Calculated properties

According to r2SCAN, Zr3CNS in P-3m1 has a mean Bader basin volume (Zr) of 12.4 Å³, a mean Bader basin volume (C) of 14.6 Å³, a mean Bader basin volume (N) of 13.1 Å³ and a mean Bader basin volume (S) of 20.9 Å³.